Calculated properties

Compound	System	Theory	Remark	Result
N at the O site near the SiO2-on-GaN polar-face interfaces	2.6 Å into the amorphous SiO2 from interface 2, the N face, (000-1), of GaN against SiO2, at a site bonded to 2 Si, Fermi level at the VBM of GaN, against N2 molecules and O2 molecules	HSE06	one site in one model; includes a wider rearrangement of the stack; not converged with the cell's size; not checked against measurements	defect formation energy in charge state +2 3.04 eV
amorphous indium zinc oxide (1:2 In:Zn) with one O replaced by F	at an O site originally bonded to Zn at 1.95 Å, In at 2.15 Å, In at 2.23 Å, Zn at 2.46 Å, In at 2.48 Å, Fermi level at the conduction band minimum, against ½F2 and ½O2	HISS	a learned potential made the glass; not checked against measurements; one site in one model	formation energy in charge state +1 -1.64 eV
adsorbed H on I-precovered (8.8 nm⁻²) Si-terminated RhSi(011) of MnP type (cell axes ordered b < a < c)	cell cross-section 1.58 nm^2	r²SCAN+rVV10//rev-vdW-DF2	the same calculation in rev-vdW-DF2 missed its lab check on clean surfaces	E_form (ref. H2(g)) -0.29 eV; E_ads − E_ads(clean surface), positive if weaker 0.08 eV
CHCHCHCHCCH adsorbed on W(110)	-	optB88-vdW//rev-vdW-DF2	the same calculation in rev-vdW-DF2 missed its lab check	formation energy (reference species: CH4(g), H2(g)) 3.45 eV
interstitial C near the SiO2/4H-SiC interfaces on both polar faces (model 3)	0.6 Å into the amorphous SiO2 from interface 2, the C face, (000-1), of 4H-SiC against SiO2, bonded to 1 C + 1 O at charge +2, bonded to 1 C + 1 H + 1 O + 1 Si at charge -2, Fermi level at the VBM of 4H-SiC, against graphite	r2SCAN	one site in one model; includes a wider rearrangement of the stack; the defect moves or rebonds away from this site; not checked against measurements	defect formation energy in charge state -1 4.72 eV; defect formation energy in charge state -2 7.45 eV
Rh(cod)Cp adsorbed on Rh(111) precovered with 7.6 CO per nm²	1.57 nm² cell, cod: 1,5-cyclooctadiene	r²SCAN+rVV10//rev-vdW-DF2	the same calculation in rev-vdW-DF2 missed its lab check on clean surfaces; the slab's lower magnetic state isn't used	formation energy (against Rh(cod)Cp(g)) -2.95 eV; E_ads − E_ads(clean surface), positive if weaker -1.02 eV
O vacancy in the interfacial region of orthorhombic HfO2(100) on amorphous Al2O3	1.0 Å into the amorphous Al2O3 from interface 2, at a site bonded to 2 Al + 1 Hf, Fermi level at the VBM of orthorhombic HfO2, against O2 molecules	HISS	one site in one model; not checked against measurements	defect formation energy in charge state +1 2.34 eV; defect formation energy in charge state 0 6.88 eV
Me-amd adsorbed on Si-terminated NiSi2(111) precovered with 5.2 Cl per nm²	1.15 nm² cell, Me-amd: N,N'-dimethylacetamidinate	r²SCAN+rVV10//rev-vdW-DF2	the same calculation in rev-vdW-DF2 missed its lab check on clean surfaces	energy of formation from CH4(g), NH3(g) and H2(g) 3.04 eV; E_ads − E_ads(clean surface), positive if weaker -0.44 eV